compound	space group	system	theory	remark	result
fluorite-type PtSn2	Fm-3m	r2SCAN structure	HSE06	-	ballistic conductance per unit area across the (001) plane 0.470 ×10¹⁵ S/m²; ballistic conductance per unit area across the (110) plane 0.502 ×10¹⁵ S/m²; ballistic conductance per unit area across the (111) plane 0.533 ×10¹⁵ S/m²
the reaction Rh(Me-amd)(CO)2(g) + 13/2 H2O2(g) → Rh(s) + 4 CO2(g) + 2 HCN(g) + 3 H2(g) + 7 H2O(g)	-	Me-amd: N,N'-dimethylacetamidinate	optB88-vdW//rev-vdW-DF2	this method missed its lab check, putting depositions too far uphill	ΔEel for the reaction -17.24 eV; reaction free energy at 200 °C with each gas at 1 bar -23.31 eV; reaction free energy at 300 °C with each gas at 1 bar -24.39 eV; reaction free energy at 400 °C with each gas at 1 bar -25.46 eV
non-crystalline InGaZnO4	-	O atom (bonded to 2 In and 1 Ga at 1.83 to 2.07 Å), defect-free, melt-quenched sample 3	r²SCAN with semicore states	such values missed their lab check; a learned potential made the glass	¹⁷O C_Q 5.20 MHz
process CdI2(g) + e⁻ → CdI(g) + I⁺(g) + 2e⁻	-	-	CCSD(T)//ωB97X-D3(BJ)	not checked against measurements	thermochemical threshold Eth(0 K) 13.09 eV
the reaction Mo(C6H6)2* → Mo(cyclo[CCHCHCHCHCH])(C6H6)* + H* on Mo(110) precovered with 1.1 C6H6 per nm²	-	1.75 nm² cell	harmonic transition-state theory on optB88-vdW//rev-vdW-DF2	the same calculation in rev-vdW-DF2 missed its lab check on clean surfaces' barriers; any barrier to entering the layer is left out; may be too fast, as any rise to the separated fragments isn't counted	log₁₀ of the reaction probability per gas-surface collision at 300 °C, without blocking by the layer 0.0
hydroxylated m-ZrO2(-111) surface (4.5 bridging OH/nm²)	-	reaction Ru(tmm)(CO)3 → Ru(tmm)(CO)2* + CO (Ru(tmm)(CO)3 = tricarbonyl(trimethylenemethane)ruthenium) at a full inhibitor layer of butylphosphonic acid (bound by BuPO3H2 + OH* → PC4H10O3* + H2O; 4.5 per nm²), 1.33 nm² supercell, gas pressure 10 Pa	transition-state theory on HSE06-D3(BJ)//r²SCAN+rVV10	not checked against measurements; a surface atom is drawn up, over an unknown barrier; from a constrained structure, not a true saddle; the reference layer relaxed to a lower form; with estimated vibrations	log10 of the rate constant from the adsorbed state in s⁻¹ at 250 °C -67.6
amorphous SiO2 surface bearing 4.1 OH groups per nm²	-	reaction benzotriazole → C6H4N3* + H* (by N-H scission, opening one of the surface's Si-O bonds), 1.45 nm² supercell, gas pressure 10 Pa	transition-state theory on HSE06-D3(BJ)//r²SCAN+rVV10	r2SCAN+rVV10 missed its lab check on sticking probabilities; one patch of a glass that a learned potential made; the product can fall back, so it assumes a further step that takes 1 s; the slab has a lower form; with estimated vibrations	log10 of net reaction events per site per second at 150 °C, disregarding competing reactions -12.4; log10 of net reaction events per site per second at 250 °C, disregarding competing reactions -10.6; log10 of net reaction events per site per second at 350 °C, disregarding competing reactions -11.2; log10 of net reaction events per site per second at 450 °C, disregarding competing reactions -11.7
TiBr4 adsorbate on a clean RuAl(110) substrate	-	molecularly adsorbed at 1.00 per nm²	r²SCAN+rVV10	partly dissociated, with a bond stretched by over 18%; at best metastable, as a reacted form is lower in r2SCAN+rVV10	min. d(Br–Ru), adsorbate Br to surface Ru 2.61 angstrom; min. d(Ti–Ru), adsorbate Ti to surface Ru 2.11 angstrom; largest adsorption-induced change in Br-Ti bond length 0.442 angstrom
rutile TiO2 with 2 Sc for Ti and 2 interstitial H in 8 formula units	-	lowest arrangement found, stress-free, space group P1, the ideal rutile cell's axes a ≤ b	PBEsol	not checked against measurements; undoped rutile TiO2 comes out much too soft; includes local shifts around the defects	average polar displacement of Ti along a 0.076 angstrom; average polar displacement of Ti along b 0.026 angstrom; average c-axis polar displacement of titanium atoms 0.017 angstrom; ionic polarisation using formal charges 9.6 μC/cm2
Cl(ads) on the (Al,Rh)-terminated (110) face of RhAl	-	1.3 Cl/nm², most stable site	rev-vdW-DF2	this method missed its lab check on pure metals	adsorption energy (Cl taken from gaseous HCl minus ½ H2, negative if exothermic) -1.22 eV
gas-phase reaction CH3C(CH2)NH2 → CH2C(CH2)NH2 + H	-	-	CCSD(T)//PBE0-D3(BJ)	not checked against measurements; the program warned about an electronic state	reaction enthalpy ΔrH at T = 298 K 386.7 kJ mol⁻¹
gas-phase dissociation SiEt3Cl → SiEt2Cl + C2H5	-	-	r²SCAN-D4//ωB97X-D3(BJ)	not checked against measurements	bond strength (BDE, 0 K) 3.43 eV
NiAl	Pm-3m	Ti_Ni at the (112) APB, R = 1/2[11-1]	r²SCAN	not checked against measurements; may be too low, as whole planes slid	segregation energy at the site closest to the fault plane (negative = bound) -1.162 eV
TaSi2	P6_222	Si randomly substituted for Ta, 3.2 defects per 100 lattice sites, i.e. 10% of the Ta sublattice	PBEsol	many defects may have changed form on relaxing	N(EF) 0.32 states/(eV atom)
GeH4 adsorbed on the clean Pt(111) surface	-	coverage 0.94 per nm², reacted: split into GeH (on Pt) and 3 × H (on Pt), 3 Ge-H bonds opened	vdW-DF2	the same calculation in r2SCAN+rVV10 missed its lab check	adsorption energy of the reacted state relative to the gas-phase molecule (negative if exothermic) -2.03 eV
an isolated pair of neutral Ru and Cs atoms	-	lowest electronic state found, relative to the separate atoms	scalar-relativistic CCSD(T)	not checked against measurements	interatomic potential at 1.4 Å 47.17 eV; interatomic potential at 1.5 Å 30.03 eV; interatomic potential at 1.6 Å 18.61 eV; interatomic potential at 1.8 Å 6.306 eV; interatomic potential at 2 Å 1.401 eV; interatomic potential at 2.2 Å -0.291 eV